Computed values

Task: estimate the BEEF-vdW on rev-vdW-DF2 geometries result for an ordered monolayer of the amine C12H27N (R-NH2 → RNH2*, R = dodecyl) on pristine m-HfO2(-111) (remark: not checked against measurements; a small difference, which magnifies errors).
Answer: reaction energy per added molecule (on going from 2.29 to 4.58 per nm², negative if favourable) -0.6 eV

Task: estimate the rev-vdW-DF2 result for the reaction Mo(PhMe)* + O* → Mo(cyclo[C(CH2)CHCHCHCHCH])* + OH* on Mo(110) (remark: the barrier may be far too high, as the path may not begin at the reactant's lowest pose).
Answer: C-H distance in the transition state (breaking bond) 1.49 Å, H-O distance in the transition state (forming bond) 1.15 Å, magnitude of the transition state's imaginary frequency (rigid slab) 1008 cm-1, net Bader charge on the adsorbate in the transition state -1.57 e and zero-point correction to the forward barrier -0.11 eV

Q: What does HSE06 (partly with r2SCAN force constants) + T-matrix and Boltzmann transport give for a B interstitial defect in 4H-SiC in P63mc, hexagonal (4H polytype, +1 charge state, defect concentration 1×10²⁰ cm⁻³, free-carrier scattering neglected, RTA at 300 K) (remark: the same calculation in r2SCAN missed its lab check on dopants that give free carriers; the defect's scattering is probably a little low; from a small supercell, whose images affect the defect strongly)?
A: The phonon frequency (below which 50% of the heat is carried) is 3.6 THz and the phonon mean free path (below which 50% of the heat is carried) is 1200 nm.

Q: What does ωB97M(2)//PBE0-D3(BJ) give for the gas-phase reaction [B(vinyl)Cl2]2 → 2 B(vinyl)Cl2 (remark: not checked against measurements; the dimer is a loose pair)?
A: The dissociation enthalpy at 298 K is 14.3 kJ/mol.

Q: What does optB88-vdW//rev-vdW-DF2 give for adsorbed CH3CHCH2 on Ru(10-15) (remark: the same calculation in rev-vdW-DF2 missed its lab check on binding energies)?
A: The harmonic free energy of adsorption at 10 Pa (200 °C) is -0.52 eV, the harmonic free energy of adsorption at 10 Pa (300 °C) is -0.27 eV and the harmonic free energy of adsorption at 10 Pa (400 °C) is -0.01 eV.

Q: What does r2SCAN+rVV10 give for a free-standing rutile (P42/mnm) TiO2(101) slab with 6 cation layers (2×1 cell, with 2 × (O replaced by 2 F) on each face per 50 Å² cell) (remark: not checked against measurements)?
A: The mean bond length in cation layer 1 (counted from the surface, mean of both faces) is 1.878 Å, the mean bond length in cation layer 2 (counted from the surface, mean of both faces) is 1.944 Å and the mean bond length in cation layer 3 (counted from the surface, mean of both faces) is 1.953 Å.

Task: estimate the ωB97M-V//ωB97X-D3(BJ) result for gaseous SnCl3.
Answer: ground-state spin multiplicity 2

Task: estimate the scalar-relativistic r2SCAN result for an isolated pair of neutral Ne and Mg atoms (lowest electronic state found, spin-unrestricted).
Answer: net number of unpaired spins (0.4 Å apart) 2, net number of unpaired spins (0.45 Å apart) 2, net number of unpaired spins (0.5 Å apart) 2, net number of unpaired spins (0.6 Å apart) 2, net number of unpaired spins (0.7 Å apart) 2 and net number of unpaired spins (0.8 Å apart) 0.00